Calculated properties

[ωB97M-V/C-PCM//B3LYP-D4 with no outer waters] the aqueous half-reaction [Te(OH)6] + 2 H⁺ + 2 e⁻ ⇌ [TeO(OH)2(H2O)] + 2 H2O (remark: the same calculation in ωB97M-V/SMD missed its lab check): standard half-cell reduction potential versus SHE = 0.90 V
[PBE0-D3(BJ)/SMD//B3LYP-D4 with 12 explicit outer waters] aqueous half-reaction [MoO2F3(OH)]²⁻ + e⁻ ⇌ [MoO2F3(OH)]³⁻ (remark: the method's mean absolute error on like measurements is 0.19 V): standard half-cell reduction potential versus SHE = -0.53 V
[DLPNO-CCSD(T)/CBS//B3LYP-D4 plus ωB97M-V/SMD solvation with no outer waters] aqueous half-reaction [AsO(OH)3] + 2 H⁺ + 2 e⁻ ⇌ [As(OH)3] + H2O (remark: the same calculation in ωB97M-V/SMD missed its lab check; the method's mean absolute error on like measurements is 0.29 V): standard half-cell reduction potential versus SHE = 0.67 V
[r²SCAN-D4/SMD//B3LYP-D4 with 12 explicit outer waters] aqueous half-reaction [MnO4]⁻ + H⁺ + e⁻ ⇌ [MnO3(OH)]⁻ (remark: the method's mean absolute error on like measurements is 0.30 V; a relaxation didn't converge): standard half-cell reduction potential versus SHE = 0.89 V
[ωB97M-V/C-PCM//B3LYP-D4 with no outer waters and a literature proton hydration energy] one-electron reduction of [Ru(C₃H₂O₄)(H₂O)₄]⁺ to [Ru(C₃H₂O₄)(H₂O)₄] in aqueous solution, ligand, in any protonation state: malonate (remark: the same calculation in ωB97M-V/SMD missed its lab check): standard half-cell reduction potential versus SHE = 0.66 V
[r²SCAN-D4/SMD//B3LYP-D4 with 12 explicit outer waters] aqueous half-reaction [Co(NH3)4(H2O)2]³⁺ + e⁻ ⇌ [Co(NH3)4(H2O)2]²⁺ (remark: the method's mean absolute error on like measurements is 0.30 V): standard half-cell reduction potential versus SHE = 0.10 V
[PBE0-D3(BJ)/SMD//B3LYP-D4 with 12 explicit outer waters] aqueous half-reaction [TeOF5]⁻ + 2 H⁺ + 2 e⁻ ⇌ [TeF5(H2O)]⁻ (remark: the method's mean absolute error on like measurements is 0.19 V): standard half-cell reduction potential versus SHE = 1.27 V
[PBE0-D3(BJ)/SMD//B3LYP-D4 with no outer waters and a literature proton hydration energy] aqueous half-reaction [Co(C3H4N2)(H2O)5]³⁺ + e⁻ ⇌ [Co(C3H4N2)(H2O)5]²⁺, ligand, in any protonation state: imidazole (remark: the same calculation in ωB97M-V/SMD missed its lab check; the method's mean absolute error on like measurements is 0.38 V; a ligand is largely a radical, so the oxidation state is only formal; a species may have a lower form): standard half-cell reduction potential versus SHE = 2.24 V